Computed values

At the PBEsol + Landauer transport level, Co at the (10-13)[1-210] symmetric tilt grain boundary in hcp Ru (substituting for Ru, 4.5 solute atoms per nm²) (remark: the same calculation in r2SCAN missed its lab check on pure metals' clean boundaries; the functionals differ widely on the added resistance; what a magnetic solute adds depends strongly on the functional; the functionals differ on the solute's moment; may not be converged) shows a specific resistance of one spin channel alone (spin up) of 0.818 fΩ m² and a specific resistance of one spin channel alone (spin down) of 0.639 fΩ m².

At the scalar-relativistic LDA level, an isolated neutral Fe–Ge atom pair (lowest state found, head-on (180° c.m. scattering), c.m. energies) (remark: not checked against measurements) shows a distance of closest approach (at 1000 eV) of 0.540 Å and a distance of closest approach (at 3000 eV) of 0.3832 Å.

At the r²SCAN level, an O atom (bonded to 2 In and 2 Zn; 3.16 Å from the defect) at an O vacancy (charge 0; the missing O was bonded to 2 Ga and 1 Zn; nearest metals Ga at 1.4 Å, Ga at 1.6 Å, Zn at 2.2 Å, Ga at 3.3 Å and In at 3.3 Å) in reduced-density amorphous InGaZnO4 (ρ = 5.24 g cm⁻³) (remark: not checked against measurements; a learned potential made the glass; with the core hole its sign may differ) shows an initial-state O 1s binding-energy shift (relative to its element's mean in the defect-free film) of 0.18 eV and an initial-state O 1s binding-energy shift (relative to the same atom without the defect) of 0.22 eV.

According to HSE06-D3(BJ)//r2SCAN+rVV10, the reaction Al* + F* + Ga(NMe2)3(g) → Al(NMe2)* + GaF(NMe2)2(g) at a top Al atom (originally bonded to 3 O and 3 F) on (0001) surface of fluorinated α-Al2O3, 15.3 F atoms/nm² (A = 1.37 nm² per surface cell) (remark: not checked against measurements) has a reaction energy of the ligand's uptake of 1.14 eV.

According to ωB97M-V//ωB97X-D3(BJ), the dissociation of an isolated ZrH2Cl molecule into ZrH2 and Cl⁻ upon capture of a free electron (remark: not checked against measurements; a structure keeps a stray imaginary mode) has a thermochemical threshold energy at 0 K of 1.77 eV.

According to r²SCAN, an Li atom dissolved interstitially in amorphous SiOCN with 11% H content (0 charge state, average over supercells) (remark: the glass is a bond-switching model; charge or spin leaves the guest in some cells) has a Bader charge of Li (at the start of migration) of 0.91 e, a net spin moment (at the start of migration) of 1 μB, a distance from Li to its nearest atom (at the start of migration) of 1.88 Å and a strain energy of the glass (at the start of migration) of 3.37 eV.

At the RPBE//rev-vdW-DF2 level, cyclo[C(CH2CH3)CH2CH2CH2CH2](ads) → cyclo[C(CH2CH3)CH2CH2CH2CH](ads) + H(ads) on the mixed Ru/Si-terminated (110) surface of CsCl-structured RuSi (remark: not checked against measurements) shows a reaction energy (each species adsorbed separately) of 0.03 eV.

At the TASK on r2SCAN geometries level, the coherent twin boundary on (111) in ZnTe (F-43m) (a rotation twin, under 3% compressive strain along the plane's normal, counting the work against that constant stress, repeated every 34 Å) (remark: not checked against measurements; a shift away from the gap comes only from the repetition) shows a theoretical band gap narrowing of 0.038 eV, a valence band edge relative to the perfect crystal's of -0.007 eV and a conduction band edge relative to the perfect crystal's of -0.046 eV.